Simulation summary

Calculations on an In atom (bonded to 6 O; 3.73 Å from the defect) at an O vacancy holding two H (charge 0; as two H on metals; the missing O was bonded to 3 In; nearest metals In at 1.8 Å, In at 2.3 Å, In at 2.4 Å, In at 3.1 Å and In at 3.3 Å) in amorphous indium-zinc oxide (5:1 In:Zn) with HSE06 on r²SCAN geometries (remark: such values missed their lab check, which had only other elements; a learned potential made the glass) yield a quadrupole coupling C_Q of ¹¹⁵In of 141 MHz. With LAK on r²SCAN geometries, we obtain for an In atom (bonded to 6 O; to 7 O without the defect; 2.47 Å from the defect) at an O vacancy (charge +2; the missing O was bonded to 4 In; nearest metals In at 2.2 Å, In at 2.3 Å, In at 2.3 Å, In at 2.5 Å and In at 3.6 Å) in amorphous indium-gallium oxide (2:1 In:Ga) (remark: such values missed their lab check, which had only other elements; a learned potential made the glass) a quadrupole coupling C_Q of ¹¹⁵In of -158 MHz. With HSE06 on r²SCAN geometries, we obtain for an In atom (bonded to 5 O; 2.97 Å from the defect) at an O vacancy holding one H (charge +1; as H on metal; the missing O was bonded to 2 In and 2 Zn; nearest metals Zn at 1.8 Å, Zn at 2.0 Å, In at 2.1 Å, In at 3.0 Å and In at 3.7 Å) in amorphous indium-zinc oxide (2:1 In:Zn) (remark: such values missed their lab check, which had only other elements; a learned potential made the glass; includes a lasting rearrangement of the glass) a quadrupole coupling C_Q of ¹¹⁵In of 200 MHz. Calculations on an In atom (neighbours O at 2.07, 2.19, 2.21, 2.24 and 2.31 Å; H at 1.80 Å; nearest metal Ga at 3.07 Å; 1.8 Å from the defect) at interstitial H (charge -1; as H on metal; nearest metals In at 1.8 Å, In at 1.9 Å, In at 2.9 Å, In at 3.2 Å and In at 3.3 Å) in amorphous In-Ga oxide (In:Ga = 3:1) with LAK on r²SCAN geometries (remark: such values missed their lab check, which had only other elements; a learned potential made the glass; usually not the lowest form at this charge) yield a quadrupole coupling C_Q of ¹¹⁵In of 169 MHz and a field-gradient asymmetry η of 0.44.